DFT results

Q: What does HSE06 give for a missing O atom near the SiO$_2$-on-Si$_3$N$_4$ interface (2-coordinated site (all Si) in amorphous SiO$_2$, 4.1 Å away from interface 2) (remark: one site in one model; includes a wider rearrangement of the stack; not converged with the cell's size; this method missed its lab check; includes rebonding)?
A: The vertical level above valence band of amorphous Si3N4 (charge -1 to -2) is 4.35 eV, the relaxation energy after the vertical transition (charge -1 to -2) is 2.17 eV and the mass-weighted displacement ΔQ between the charge states (-1/-2) is 19.1 amu^½ Å.

Task: estimate the RPBE//r2SCAN+rVV10 result for the reaction H(surface) + 1/2 I2(g) → I(surface) + 1/2 H2(g) on partially I-substituted Ge(111):H (one H per top Ge atom, 0.8 H nm⁻² exchanged for I) (cell area 1.25 nm²) (remark: r2SCAN+rVV10 missed its lab check on metals).
Answer: mean reaction energy (from zero up to this coverage) -0.83 eV

Q: What does HSE06 give for interstitial Cu next to C on the O site in quartz (silica) (#154) (charge +1, spin 1, about C1 symmetry, nucleus: Si with 3 O at 1.60 to 1.68 Å and 1 C at 1.79 Å, 1.79 Å from the atom with the most spin) (remark: the ground state is unsure; the isotropic part lacks core polarization)?
A: The principal ²⁹Si hyperfine value (smallest in size) is 22.4 MHz, the principal ²⁹Si hyperfine value (middle in size) is 24.9 MHz and the principal ²⁹Si hyperfine value (largest in size) is 26.6 MHz.

Task: estimate the LAK on r2SCAN geometries result for a Ga atom (neighbours O at 1.87, 1.87, 1.94 and 1.95 Å; H at 1.68 Å; nearest metal Ga at 2.83 Å; 1.68 Å from the defect) at an O vacancy holding two H (charge 0; as two H on metals; the missing O was bonded to 2 Ga and 2 Zn; nearest metals Zn at 1.8 Å, Ga at 2.0 Å, Ga at 2.1 Å, Zn at 2.3 Å and Ga at 3.3 Å) in amorphous Ga-Zn oxide (Ga:Zn = 5:1) (remark: such values missed their lab check; a learned potential made the glass).
Answer: quadrupole coupling C_Q of ⁷¹Ga 14.5 MHz and field-gradient asymmetry η 0.43